crystal, space group, system, lab value, functional, result
CaMgNF, I-4m2, -, -, GGA-PBE, energy of formation -1.8 eV per atom
Sn2TeSe, P4/mmm, on the lattice of Pb2TeSe, -, rev-vdW-DF2, elastic constant C44 15.69 GPa; Poisson's ratio (Hill average) 0.207
Pb3STe2, I4/mmm, -0.8% equibiaxial strain in (001), -, r²SCAN, strain normal to the (001) plane 0.142 %
delta-Al3Ni2, -, under uniaxial strain of +1.6% in the [0001] direction, -, GGA-PBE, mean transverse strain -0.288 %
ordered Ga0.125Al0.875N, Cmmm, -, -, HSE06@PBE, calculated band gap 4.8 eV
GeTe3S, Cm, -, -, rev-vdW-DF2, lattice constant a 12.68 Å; lattice constant b 4.012 Å; lattice constant c 12.29 Å; density 5.594 g/cm³; mean distance to the nearest neighbour 2.723 Å; β of the conventional cell 112.2 °
K2CaC2O6, R-3m, -1% equibiaxial strain in (0001), -, SCAN, "energy relative to the unstrained cell 1.331 meV/atom; mean in-plane stress, positive in tension -1.447 GPa"
Ru3Ni, Immm, P = 4.5 GPa, -, GGA-PBEsol, longest distance from Ni to its first shell of neighbours 2.739 Å; change in volume -1.438 %
chalcopyrite AgInS2, I-42d, -, band gap 1.87 eV (tetragonal chalcopyrite), PBE+D3, calculated band gap 0.4 eV
Ge2As2Te5, P-3m1, -2% biaxial strain in the (0001) plane, -, rev-vdW-DF2, strain normal to the (0001) plane 2.360 %
Ba2ZnBiSb, Ima2, +2.4% equibiaxial strain in (100), -, LDA, calculated band gap 0.4 eV
SnGeSi4N8, Pm, +1.5% equibiaxial strain in (001), -, HSE06@PBE, calculated band gap 3.9 eV